Formula & Case & Functional & Remark & Vertical level for charge -1 → 0 above the VBM of monolayer MoS$_2$ [eV] & Reorganisation energy released in charge state 0 after vertical charge transition from -1 [eV] & ΔQ between the relaxed geometries of charge states 0 and -1 [amu^½ Å] \\
\hline
interstitial O atom close to the interface of amorphous SiO$_2$ with single-layer MoS$_2$ & 0.1 Å into the monolayer MoS2 from interface 1, bonded to 1 S at charge 0, bonded to 1 S at charge -2 & HSE06+D3(BJ) & one site in one model; one charge is only metastable; a charge may be bound only by the small cell; this method missed its lab check & 1.79 & 0.43 & 4.3 \\
interstitial O atom close to the interface of amorphous Al$_2$O$_3$ with single-layer MoS$_2$ & 0.2 Å into the monolayer MoS2 from interface 1, bonded to 1 S at charge 0, bonded to 1 Al + 1 S at charge -2 & HSE06+D3(BJ) & one site in one model; one charge is only metastable; includes a wider rearrangement of the stack; not converged with the cell's size; this method missed its lab check; includes rebonding & 1.72 & 0.41 & 9.8 \\